Relaxed structures from a DFT study of In on Al's site at the 1/2⟨110⟩ 60° dislocation in Al (Fm-3m)

They can include metastable forms and reference structures, such as a clean host or a free molecule. Learned potentials proposed many of the starting structures, and made any amorphous part.

The defect in the dipole's cell (Al629In), relaxed in PBEsol with the first 426 atoms held:
630
Lattice="43.3893 0 -0.7098 1.2841 27.7781 0.7352 0 0 8.5178" pbc="T T T"
Al 42.283 10.453 -0.291
Al 39.009 12.646 -0.262
Al 24.313 5.518 -0.17
Al 40.767 8.048 -0.192
Al 37.442 10.248 -0.186
Al 34.174 12.468 -0.155
Al 36.067 0.99 -0.058
Al 32.639 3.179 -0.118
Al 37.671 3.33 -0.068
Al 29.294 5.449 -0.14
Al 34.268 5.519 -0.109
Al 39.254 5.678 -0.104
Al 26.018 7.792 -0.125
Al 30.944 7.769 -0.119
Al 21.109 7.94 -0.125
Al 35.867 7.873 -0.133
Al 27.684 10.086 -0.096
Al 32.569 10.109 -0.125
Al 22.811 10.21 -0.08
Al 41.154 1.187 -0.003
Al 42.734 3.523 -0.03
Al 2.209 8.272 0.344
Al 3.698 10.674 0.251
Al 0.896 5.864 0.652
Al 2.873 1.386 0.794
Al 4.491 3.717 0.83
Al 39.265 24.295 0.781
Al 44.328 24.488 0.819
Al 40.845 26.63 0.753
Al 41.233 19.77 0.943
Al 42.745 22.14 0.854
Al 8.019 1.49 0.991
Al 42.991 15.171 1.014
Al 39.718 17.365 1.043
Al 13.153 1.408 1.09
Al 9.747 3.768 1.118
Al 6.125 5.994 1.135
Al 41.42 12.756 1.096
Al 38.171 14.949 1.142
Al 14.944 3.61 1.175
Al 21.814 5.596 1.242
Al 43.195 8.152 1.166
Al 39.868 10.345 1.187
Al 36.594 12.546 1.214
Al 35.153 3.246 1.332
Al 26.805 5.466 1.262
Al 31.78 5.468 1.298
Al 36.758 5.592 1.316
Al 16.768 5.804 1.251
Al 41.759 5.77 1.322
Al 11.492 6.012 1.274
Al 28.48 7.762 1.299
Al 33.406 7.808 1.298
Al 23.559 7.853 1.292
Al 18.676 8.045 1.302
Al 38.322 7.954 1.264
Al 13.914 8.303 1.338
Al 25.244 10.131 1.331
Al 30.127 10.079 1.312
Al 35.008 10.167 1.269
Al 38.609 1.086 1.392
Al 40.196 3.424 1.367
Al 9.278 8.399 1.398
Al 20.391 10.314 1.353
Al 15.6 10.571 1.396
Al 17.28 12.84 1.433
Al 10.841 10.766 1.463
Al 12.485 13.056 1.479
Al 14.131 15.335 1.505
Al 9.285 15.421 1.545
Al 15.8 17.611 1.541
Al 2.543 26.828 1.519
Al 4.59 8.361 1.597
Al 6.091 10.733 1.584
Al 7.673 13.087 1.55
Al 4.438 15.35 1.617
Al 1.169 17.57 1.647
Al 6.042 17.709 1.586
Al 10.927 17.733 1.557
Al 2.744 19.945 1.594
Al 12.593 20.028 1.586
Al 7.667 20.05 1.58
Al 4.342 22.299 1.57
Al 14.298 22.302 1.631
Al 9.317 22.37 1.6
Al 5.97 24.639 1.578
Al 7.621 26.969 1.622
Al 2.851 12.971 1.67
Al 16.026 24.549 1.694
Al 10.992 24.67 1.651
Al 12.698 26.944 1.728
Al 1.298 10.569 1.763
Al 1.9 3.621 2.147
Al 38.295 26.529 2.14
Al 0.314 1.288 2.159
Al 3.465 5.945 2.217
Al 41.802 24.394 2.223
Al 43.389 26.731 2.198
Al 5.437 1.463 2.298
Al 43.678 19.864 2.326
Al 40.24 22.048 2.268
Al 7.12 3.751 2.441
Al 43.83 12.869 2.449
Al 42.132 17.473 2.403
Al 38.805 19.665 2.425
Al 15.714 1.298 2.523
Al 10.59 1.477 2.476
Al 42.283 10.453 2.548
Al 40.58 15.061 2.495
Al 17.508 3.488 2.596
Al 12.357 3.721 2.583
Al 40.767 8.048 2.648
Al 39.009 12.646 2.577
Al 32.639 3.179 2.722
Al 29.294 5.449 2.7
Al 24.312 5.518 2.669
Al 34.268 5.519 2.73
Al 19.304 5.694 2.663
Al 39.254 5.678 2.736
Al 14.176 5.92 2.684
Al 8.78 6.023 2.666
Al 26.018 7.792 2.714
Al 30.943 7.769 2.72
Al 21.109 7.94 2.714
Al 35.867 7.873 2.706
Al 16.274 8.166 2.736
Al 27.684 10.086 2.743
Al 32.569 10.109 2.714
Al 37.442 10.248 2.653
Al 34.174 12.468 2.684
Al 36.067 0.99 2.781
Al 41.154 1.187 2.837
Al 37.671 3.33 2.771
Al 42.734 3.523 2.809
Al 11.592 8.408 2.785
Al 22.811 10.21 2.76
Al 17.988 10.436 2.791
Al 13.221 10.698 2.846
Al 19.672 12.708 2.832
Al 6.946 8.365 2.88
Al 8.466 10.761 2.934
Al 14.886 12.964 2.875
Al 10.078 13.096 2.929
Al 16.541 15.235 2.907
Al 11.711 15.399 2.942
Al 5.264 13.044 3.023
Al 6.861 15.402 2.995
Al 3.602 17.651 3.031
Al 8.484 17.739 2.988
Al 13.367 17.689 2.969
Al 5.204 20.01 3.003
Al 15.051 19.967 3.008
Al 10.131 20.057 3.002
Al 1.852 22.226 2.984
Al 6.83 22.35 3.002
Al 11.806 22.353 3.037
Al 3.457 24.572 2.968
Al 8.481 24.676 3.034
Al 5.082 26.911 2.983
Al 3.698 10.674 3.091
Al 2.017 15.271 3.087
Al 13.506 24.626 3.097
Al 10.161 26.978 3.105
Al 2.209 8.272 3.184
Al 15.237 26.868 3.173
Al 0.896 5.864 3.491
Al 2.873 1.386 3.633
Al 39.265 24.295 3.62
Al 40.845 26.63 3.592
Al 4.491 3.717 3.669
Al 42.745 22.14 3.694
Al 44.328 24.488 3.658
Al 8.019 1.49 3.83
Al 41.233 19.77 3.782
Al 13.153 1.408 3.929
Al 41.42 12.756 3.935
Al 42.991 15.171 3.853
Al 39.718 17.365 3.882
Al 14.944 3.61 4.014
Al 9.747 3.768 3.958
Al 6.125 5.994 3.974
Al 43.195 8.152 4.005
Al 39.868 10.345 4.027
Al 38.171 14.949 3.981
Al 26.805 5.466 4.102
Al 31.78 5.468 4.137
Al 21.814 5.596 4.082
Al 16.768 5.804 4.09
Al 11.492 6.012 4.114
Al 28.48 7.762 4.138
Al 33.406 7.808 4.137
Al 23.559 7.853 4.131
Al 18.676 8.045 4.142
Al 38.322 7.954 4.104
Al 35.008 10.167 4.108
Al 36.594 12.546 4.053
Al 38.609 1.086 4.231
Al 35.153 3.246 4.171
Al 40.196 3.424 4.206
Al 36.758 5.592 4.155
Al 41.759 5.77 4.161
Al 13.914 8.303 4.177
Al 9.278 8.399 4.238
Al 25.244 10.131 4.17
Al 30.127 10.079 4.152
Al 20.391 10.314 4.192
Al 15.6 10.571 4.235
Al 10.841 10.766 4.302
Al 17.28 12.84 4.272
Al 12.485 13.056 4.318
Al 14.131 15.335 4.344
Al 4.59 8.361 4.436
Al 6.091 10.733 4.423
Al 7.673 13.087 4.389
Al 9.285 15.421 4.384
Al 15.8 17.611 4.38
Al 6.042 17.709 4.425
Al 10.927 17.733 4.397
Al 2.744 19.945 4.433
Al 12.593 20.028 4.425
Al 7.667 20.05 4.419
Al 4.342 22.299 4.409
Al 9.317 22.37 4.44
Al 5.97 24.639 4.417
Al 2.543 26.828 4.358
Al 2.851 12.971 4.509
Al 4.438 15.35 4.456
Al 1.169 17.57 4.487
Al 14.298 22.302 4.47
Al 16.026 24.549 4.533
Al 10.992 24.67 4.49
Al 7.621 26.969 4.461
Al 1.298 10.569 4.602
Al 12.698 26.944 4.567
Al 0.314 1.288 4.998
Al 1.9 3.621 4.986
Al 38.295 26.529 4.98
Al 43.389 26.731 5.037
Al 5.437 1.463 5.137
Al 3.465 5.945 5.056
Al 40.24 22.048 5.107
Al 41.802 24.394 5.062
Al 42.132 17.473 5.243
Al 43.678 19.864 5.165
Al 10.59 1.477 5.316
Al 7.12 3.751 5.281
Al 43.83 12.869 5.289
Al 40.58 15.061 5.334
Al 38.805 19.665 5.265
Al 15.714 1.298 5.362
Al 17.508 3.488 5.436
Al 12.357 3.721 5.422
Al 42.283 10.453 5.387
Al 39.009 12.646 5.417
Al 29.294 5.449 5.539
Al 24.312 5.518 5.508
Al 19.304 5.694 5.502
Al 14.176 5.92 5.523
Al 8.78 6.023 5.506
Al 35.867 7.873 5.545
Al 40.767 8.048 5.487
Al 37.442 10.248 5.493
Al 34.174 12.468 5.523
Al 36.067 0.99 5.62
Al 32.639 3.179 5.561
Al 37.671 3.33 5.61
Al 42.734 3.523 5.648
Al 34.268 5.519 5.57
Al 39.254 5.678 5.575
Al 26.018 7.792 5.553
Al 30.944 7.769 5.56
Al 21.109 7.94 5.553
Al 16.274 8.166 5.576
Al 11.592 8.408 5.624
Al 27.684 10.086 5.582
Al 32.569 10.109 5.554
Al 22.811 10.21 5.599
Al 17.988 10.436 5.63
Al 41.154 1.187 5.676
Al 6.946 8.365 5.72
Al 13.221 10.698 5.685
Al 19.672 12.708 5.671
Al 14.886 12.964 5.714
Al 16.541 15.235 5.746
Al 8.466 10.761 5.773
Al 10.078 13.096 5.768
Al 6.861 15.402 5.835
Al 11.711 15.399 5.781
Al 8.484 17.739 5.827
Al 13.367 17.689 5.809
Al 5.204 20.01 5.842
Al 15.051 19.967 5.847
Al 10.131 20.057 5.841
Al 1.852 22.226 5.823
Al 6.83 22.35 5.841
Al 3.457 24.572 5.807
Al 5.082 26.911 5.823
Al 3.698 10.674 5.93
Al 5.264 13.044 5.863
Al 2.017 15.271 5.926
Al 3.602 17.651 5.871
Al 11.806 22.353 5.877
Al 13.506 24.626 5.936
Al 8.481 24.676 5.873
Al 10.161 26.978 5.945
Al 2.209 8.272 6.023
Al 15.237 26.868 6.012
Al 0.896 5.864 6.33
Al 40.845 26.63 6.432
Al 2.873 1.386 6.472
Al 4.491 3.717 6.508
Al 42.745 22.14 6.533
Al 39.265 24.295 6.459
Al 44.328 24.488 6.497
Al 41.233 19.77 6.622
Al 8.019 1.49 6.669
Al 42.991 15.171 6.692
Al 39.718 17.365 6.722
Al 13.153 1.408 6.769
Al 9.747 3.768 6.797
Al 6.125 5.994 6.814
Al 43.195 8.152 6.845
Al 41.42 12.756 6.775
Al 38.171 14.949 6.82
Al 14.944 3.61 6.853
Al 26.805 5.466 6.941
Al 21.814 5.596 6.921
Al 16.768 5.804 6.929
Al 38.322 7.954 6.943
Al 35.008 10.167 6.948
Al 39.868 10.345 6.866
Al 36.594 12.546 6.893
Al 35.153 3.246 7.01
Al 40.196 3.424 7.046
Al 31.78 5.468 6.976
Al 36.758 5.592 6.995
Al 41.759 5.77 7
Al 11.493 6.012 6.953
Al 28.48 7.762 6.977
Al 33.406 7.808 6.976
Al 23.559 7.853 6.971
Al 18.676 8.045 6.981
Al 13.914 8.303 7.016
Al 25.244 10.131 7.01
Al 30.127 10.079 6.991
Al 20.391 10.314 7.032
Al 38.609 1.086 7.071
Al 9.278 8.399 7.077
Al 15.6 10.571 7.074
Al 10.841 10.766 7.142
Al 17.28 12.84 7.112
Al 7.673 13.087 7.228
Al 12.485 13.056 7.157
Al 14.131 15.335 7.183
Al 9.285 15.421 7.223
Al 15.8 17.611 7.219
Al 10.927 17.733 7.236
Al 4.342 22.299 7.248
Al 2.543 26.828 7.197
Al 4.59 8.361 7.275
Al 6.091 10.733 7.262
Al 2.851 12.971 7.348
Al 4.438 15.35 7.295
Al 1.169 17.57 7.326
Al 6.042 17.709 7.265
Al 2.744 19.945 7.273
Al 12.593 20.028 7.264
Al 7.667 20.05 7.258
Al 14.298 22.302 7.31
Al 9.317 22.37 7.279
Al 5.97 24.639 7.256
Al 10.992 24.67 7.33
Al 7.621 26.969 7.301
Al 1.298 10.569 7.442
Al 16.026 24.549 7.372
Al 12.698 26.944 7.406
Al 0.314 1.288 7.838
Al 1.9 3.621 7.826
Al 38.295 26.529 7.819
Al 3.465 5.945 7.895
Al 40.24 22.048 7.947
Al 41.802 24.394 7.901
Al 43.389 26.731 7.876
Al 5.437 1.463 7.977
Al 43.678 19.864 8.005
Al 7.12 3.751 8.12
Al 43.83 12.869 8.128
Al 42.132 17.473 8.082
Al 38.805 19.665 8.104
Al 15.714 1.298 8.202
Al 10.59 1.477 8.155
Al 40.58 15.061 8.174
Al 17.508 3.488 8.275
Al 12.357 3.721 8.262
Al 19.304 5.694 8.341
Al 8.78 6.023 8.345
Al 14.176 5.92 8.362
Al 16.274 8.166 8.415
Al 11.592 8.408 8.464
Al 17.988 10.436 8.47
Al 13.221 10.698 8.524
Al 19.672 12.708 8.511
Al 6.946 8.365 8.559
Al 8.466 10.761 8.613
Al 14.886 12.964 8.553
Al 10.078 13.096 8.607
Al 16.541 15.235 8.586
Al 11.711 15.399 8.621
Al 13.367 17.689 8.648
Al 3.457 24.572 8.647
Al 5.264 13.044 8.702
Al 6.861 15.402 8.674
Al 3.602 17.651 8.71
Al 8.484 17.739 8.667
Al 5.204 20.01 8.681
Al 15.051 19.967 8.687
Al 10.131 20.057 8.68
Al 1.852 22.226 8.663
Al 6.83 22.35 8.681
Al 11.806 22.353 8.716
Al 8.481 24.676 8.713
Al 5.082 26.911 8.662
Al 2.017 15.271 8.766
Al 13.506 24.626 8.776
Al 10.161 26.978 8.784
Al 15.237 26.868 8.852
Al 25.915 0.874 -0.258
Al 20.82 1.066 -0.302
Al 31 0.861 -0.153
Al 27.619 3.149 -0.185
Al 22.583 3.276 -0.231
Al 29.328 12.391 -0.085
Al 30.941 14.727 -0.091
Al 24.478 12.48 -0.045
Al 26.125 14.747 -0.02
In 27.166 21.821 0.193
Al 23.645 24.221 0.292
Al 32.557 21.822 0.371
Al 28.994 24.1 0.373
Al 25.447 26.43 0.379
Al 30.633 26.354 0.491
Al 34.149 24.112 0.647
Al 35.746 26.438 0.672
Al 37.721 21.953 0.815
Al 23.369 0.963 1.132
Al 18.269 1.181 1.11
Al 36.404 19.547 1.11
Al 28.452 0.841 1.207
Al 25.107 3.194 1.207
Al 20.05 3.376 1.18
Al 34.917 17.141 1.205
Al 33.533 0.912 1.321
Al 30.128 3.144 1.27
Al 31.752 12.415 1.305
Al 33.351 14.771 1.275
Al 26.9 12.414 1.357
Al 22.067 12.582 1.393
Al 28.537 14.705 1.369
Al 23.719 14.847 1.424
Al 30.147 17.048 1.362
Al 31.677 19.434 1.401
Al 18.939 15.112 1.468
Al 25.38 17.091 1.451
Al 20.621 17.384 1.508
Al 27.021 19.32 1.52
Al 22.331 19.653 1.563
Al 17.499 19.88 1.587
Al 24.33 21.904 1.634
Al 19.288 22.128 1.641
Al 29.967 21.8 1.665
Al 21.086 24.341 1.706
Al 26.212 24.144 1.76
Al 28.026 26.339 1.837
Al 22.884 26.534 1.781
Al 17.779 26.765 1.767
Al 31.548 24.089 1.901
Al 33.191 26.37 2.018
Al 35.161 21.874 2.105
Al 36.715 24.198 2.16
Al 20.819 1.067 2.536
Al 37.315 17.248 2.535
Al 25.915 0.874 2.583
Al 22.582 3.277 2.607
Al 35.763 14.846 2.629
Al 30.989 0.85 2.688
Al 27.619 3.149 2.655
Al 30.941 14.728 2.749
Al 32.524 17.079 2.71
Al 34.024 19.453 2.689
Al 29.328 12.391 2.755
Al 24.478 12.48 2.795
Al 26.124 14.749 2.821
Al 27.775 17.015 2.838
Al 21.33 14.981 2.867
Al 23.01 17.252 2.903
Al 18.218 17.506 2.947
Al 29.335 19.426 2.882
Al 24.704 19.527 2.958
Al 19.931 19.775 2.998
Al 27.052 21.801 3.079
Al 21.807 22.021 3.056
Al 16.789 22.224 3.058
Al 23.638 24.227 3.137
Al 18.549 24.451 3.122
Al 32.517 21.827 3.214
Al 28.848 24.034 3.194
Al 25.443 26.433 3.223
Al 20.327 26.651 3.193
Al 30.591 26.32 3.33
Al 34.133 24.105 3.491
Al 35.742 26.435 3.513
Al 37.723 21.952 3.653
Al 18.269 1.181 3.949
Al 36.405 19.544 3.947
Al 28.449 0.835 4.045
Al 23.366 0.968 3.969
Al 25.106 3.194 4.046
Al 20.051 3.376 4.019
Al 34.917 17.141 4.043
Al 30.129 3.142 4.109
Al 31.752 12.414 4.144
Al 33.351 14.771 4.113
Al 33.527 0.908 4.159
Al 26.901 12.414 4.197
Al 22.068 12.584 4.232
Al 28.539 14.705 4.209
Al 30.146 17.056 4.199
Al 31.665 19.446 4.246
Al 23.722 14.852 4.263
Al 18.939 15.113 4.307
Al 25.386 17.114 4.289
Al 20.621 17.385 4.347
Al 27.03 19.373 4.338
Al 22.338 19.657 4.402
Al 17.497 19.879 4.425
Al 29.815 21.793 4.487
Al 24.39 21.911 4.462
Al 19.285 22.127 4.479
Al 21.081 24.341 4.546
Al 26.228 24.112 4.573
Al 22.878 26.538 4.621
Al 17.78 26.765 4.606
Al 31.486 24.054 4.735
Al 28.02 26.329 4.679
Al 35.175 21.87 4.942
Al 33.172 26.354 4.855
Al 36.722 24.199 4.996
Al 25.915 0.875 5.421
Al 20.819 1.067 5.377
Al 22.582 3.276 5.447
Al 37.315 17.248 5.374
Al 30.986 0.847 5.524
Al 27.619 3.148 5.492
Al 35.762 14.846 5.468
Al 32.523 17.078 5.548
Al 34.028 19.448 5.524
Al 29.328 12.391 5.594
Al 24.478 12.481 5.634
Al 30.942 14.728 5.586
Al 26.125 14.753 5.657
Al 21.33 14.981 5.705
Al 27.774 17.023 5.667
Al 23.009 17.252 5.741
Al 29.336 19.422 5.738
Al 18.218 17.505 5.786
Al 24.704 19.525 5.799
Al 19.93 19.775 5.836
Al 27.055 21.776 5.82
Al 21.806 22.021 5.887
Al 16.789 22.224 5.898
Al 32.548 21.823 6.038
Al 23.637 24.227 5.966
Al 18.548 24.451 5.962
Al 25.439 26.442 6.049
Al 20.327 26.651 6.034
Al 28.839 24.017 6.053
Al 30.584 26.312 6.169
Al 34.155 24.109 6.322
Al 35.747 26.438 6.349
Al 37.724 21.952 6.493
Al 23.367 0.964 6.81
Al 18.268 1.181 6.789
Al 36.406 19.544 6.787
Al 28.448 0.838 6.882
Al 30.128 3.143 6.947
Al 25.106 3.194 6.886
Al 20.051 3.376 6.859
Al 34.917 17.139 6.882
Al 33.535 0.913 6.997
Al 26.9 12.414 7.035
Al 31.752 12.415 6.983
Al 28.536 14.707 7.046
Al 33.351 14.771 6.953
Al 30.147 17.049 7.039
Al 22.068 12.582 7.071
Al 23.72 14.848 7.102
Al 18.939 15.112 7.147
Al 25.381 17.096 7.127
Al 31.681 19.433 7.077
Al 20.621 17.383 7.186
Al 27.024 19.328 7.161
Al 22.33 19.652 7.239
Al 17.499 19.88 7.265
Al 29.98 21.794 7.319
Al 24.327 21.898 7.291
Al 19.289 22.128 7.316
Al 26.192 24.15 7.379
Al 21.087 24.341 7.385
Al 17.779 26.765 7.446
Al 28.017 26.331 7.519
Al 22.882 26.535 7.461
Al 31.566 24.083 7.57
Al 33.198 26.37 7.691
Al 35.175 21.87 7.782
Al 36.721 24.199 7.837
Al 37.314 17.249 8.214
Al 35.763 14.846 8.308
Al 32.525 17.075 8.388
Al 34.03 19.447 8.364
Al 21.329 14.98 8.545
Al 27.772 17.019 8.512
Al 23.007 17.247 8.581
Al 18.218 17.505 8.626
Al 29.346 19.406 8.564
Al 24.694 19.504 8.637
Al 19.928 19.773 8.676
Al 21.794 22.019 8.731
Al 16.79 22.224 8.737
Al 18.55 24.451 8.801
Al 20.329 26.65 8.872
